Rb3Bi2Br9 [C2]; r²SCAN+rVV10; volume per atom 36.2 Å³ per atom
Ca5LaAu2 [Pmc2_1]; r²SCAN; volume per atom 33.1 Å³ per atom
RbCoO2 [I-42d]; r²SCAN+rVV10; volume per atom 15.6 Å³ per atom
TlCaI3 [R3c]; PBE; volume per atom 45.0 Å³ per atom
ScMn2Pt4Ga [Cmmm]; PBE; volume per atom 15.5 Å³ per atom
Rb2C6I [P-3m1]; rev-vdW-DF2; volume per atom 19.2 Å³ per atom
Li2PaF7 [R3m]; r²SCAN; volume per atom 20.1 Å³ per atom
LiGeN [P3m1]; vdW-DF-cx; volume per atom 12.1 Å³ per atom
CaNiGe [Pnma]; r²SCAN; volume per atom 19.8 Å³ per atom
KU2O6 [P4/nmm]; r²SCAN+U; volume per atom 16.9 Å³ per atom
Sr3Os2Tc2O12 [Pm]; r²SCAN; volume per atom 12.5 Å³ per atom
ScTa4WPt2 [P-4m2]; PBE; volume per atom 17.4 Å³ per atom
Cs2MnF5 [P4/mmm]; r²SCAN+U; volume per atom 21.7 Å³ per atom
Cs2ScAlS4 [C2/c]; HSE06; volume per atom 30.8 Å³ per atom
RuVO4 [Cc]; r²SCAN; volume per atom 10.3 Å³ per atom
Ti3P [Pm-3n]; r²SCAN; volume per atom 14.7 Å³ per atom